Computed values

DFT-HSE06 gives tetragonal Ti-Pt-In compound TiPt2In (space group P4/mmm, No. 123) (on the lattice of ScPt2In) a theoretical bandgap of 0.00 eV.

DFT-PBEsol gives rhombohedral Li4BaSb2 (lithium barium antimonide) (space group R-3m, No. 166) a theoretical bandgap of 0.45 eV.

DFT-PBEsol predicts that Mg2AsH (space group R-3m) has an atomic volume of 15.5 Å³ per atom.

DFT (LDA) gives trigonal Ta2NbWC2 (tantalum niobium tungsten carbide) (space group P3m1, No. 156) (remark: doubtful: it includes the strain energy of another functional's geometry) an E_f of -0.48 eV per atom.

DFT (LDA) predicts that rhombohedral MgCd2CoO4 (magnesium cadmium cobalt oxide) (space group R3m, No. 160) (remark: not the ground state) has a total magnetic moment per atom of 0.39 μ_B/atom.

DFT-r2SCAN predicts that hexagonal Al5C3N (space group P63mc, No. 186) (+2% biaxial strain in the (0001) plane, other dimensions held) has an avg. NN distance rNN of 1.941 Å, a minimum first-shell distance around Al of 1.846 Å and a maximum distance from Al to its first-shell neighbors of 2.127 Å.

DFT-r2SCAN gives LaIrNi (space group Imma) an electron-phonon resistivity at 300 K of 39.9 μΩ cm.

r²SCAN+rVV10 gives Co2Ni2AsP (space group Imma) (remark: doubtful: the cell and its end members may not have kept one structure) a mixing energy relative to CoNiP and CoNiAs in the P4/nmm structure of 12.77 meV/atom.

PET-OMat-S (machine-learned potential) predicts that Cu2ZnSiTe4 (space group I-4) has a lowest zone-center optical phonon frequency (negative if imaginary) of 55.04 1/cm.

DFT-HSE06 predicts that monoclinic Ba2Cu2HfSe3S2 (space group C2/m, No. 12) has a theoretical bandgap of 0.97 eV.

DFT-PBEsol gives cubic MgY3O (magnesium yttrium oxide) (space group Pm-3m, No. 221) an E_f of -1.27 eV per atom.

PET-MAD-S 1.6 (machine-learned potential) gives monoclinic Cs3In2I5 (cesium indium iodide) (space group C2/m, No. 12) a bulk modulus of 10 GPa.

DFT (LDA) predicts that trigonal GaB2NSb2 (space group P3m1, No. 156) has an E_f of 0.05 eV per atom.

HSE12+SOC predicts that Hf4Nb4ZnIn (space group Cmmm) has a theoretical bandgap of 0.00 eV.

DFT-HSE06 predicts that tetragonal YNiHgGe2 (yttrium nickel mercury germanide) (space group I-4m2, No. 119) has a density of states within about 0.2 eV of the Fermi energy of 0.188 states/eV per atom.

r²SCAN+rVV10 gives monoclinic GeSbTe3 (space group P21/m, No. 11) (remark: doubtful) a density of states within about 0.2 eV of the Fermi energy of 0.532 states/eV per atom.

DFT-r2SCAN predicts that rhombohedral Mg3ZnSn2O8 (magnesium zinc tin oxide) (space group R-3m, No. 166) has an average electron effective mass of 0.28 mₑ.

PBEsol+SOC gives orthorhombic Ta-Co-Ni compound TaCoNi2 (space group Fmmm, No. 69) a density of states within about 0.4 eV of the Fermi energy of 1.101 states/eV per atom.

DFT-HSE06 predicts that orthorhombic CdHgSTe (space group Pmm2, No. 25) has a theoretical minimum direct band gap of 0.478 eV.

r²SCAN+SOC gives cubic MgTi3C (magnesium titanium carbide) (space group Pm-3m, No. 221) a density of states within about 0.2 eV of the Fermi energy of 0.558 states/eV per atom.

r²SCAN+SOC gives hexagonal Mg-Ir-Rh-In compound Mg3Ir2RhIn3 (space group P-62m, No. 189) a density of states within about 0.2 eV of the Fermi energy of 0.443 states/eV per atom.

r²SCAN+D3(BJ) predicts that orthorhombic LiZrNO (space group Pmmn, No. 59) has an E_f of -2.37 eV per atom.

DFT-PBEsol gives Au3NbSeTe3 (space group R3m) (remark: doubtful) an average high-frequency dielectric constant of 10.75 and an isotropically averaged refractive index n(λ → ∞) of 3.279.

DFT-HSE06 predicts that monoclinic Au2Al2SeS3 (space group Cm, No. 8) (on the lattice of Au2Ga2SeS3) (remark: without LO-TO splitting) has a top zone-centre optical mode of 424 1/cm.

PET-OMat-S (machine-learned potential) predicts that hexagonal SrCdSi (strontium cadmium silicide) (space group P63/mmc, No. 194) (on the lattice of SrZnSi) (remark: without LO-TO splitting) has a top zone-centre optical mode of 346 1/cm.

SevenNet-l3i5 (machine-learned potential) gives orthorhombic Zr-Ru-Au-Zn compound ZrRuAuZn (space group Pmmm, No. 47) an E_f of -0.36 eV per atom.

DFT-PBEsol predicts that monoclinic Li2SrSnTeSe3 (space group Cm, No. 8) has a bulk modulus of 31 GPa.

DFT-r2SCAN predicts that rhombohedral Al5N2P2Sb (space group R3m, No. 160) (remark: without LO-TO splitting) has a top zone-centre optical mode of 721 1/cm.

r²SCAN+D3(BJ) gives rhombohedral Hf3STe5 (space group R3, No. 146) an atomic volume of 29.8 Å³ per atom.

DFT (LDA) gives orthorhombic TiIrSi2 (titanium iridium silicide) (space group Pmc21, No. 26) a density of states within about 0.2 eV of the Fermi energy of 0.606 states/eV per atom.

DFT-HSE06 predicts that orthorhombic Nb-Mo-W-Pt compound Nb6Mo2WPt3 (space group Immm, No. 71) has an atomic volume of 16.6 Å³ per atom.

PET-OMat-S (machine-learned potential) predicts that tetragonal Pd-Ga-In compound PdGaIn4 (space group P4/mmm, No. 123) has a Voigt–Reuss–Hill shear modulus of 22.86 GPa, a Hill-averaged Young's modulus of 59.91 GPa, an elastic stiffness coefficient c11 of 82.34 GPa, an elastic stiffness coefficient c12 of 38.79 GPa, an elastic stiffness coefficient c13 of 39.17 GPa and an elastic stiffness coefficient c33 of 75.20 GPa.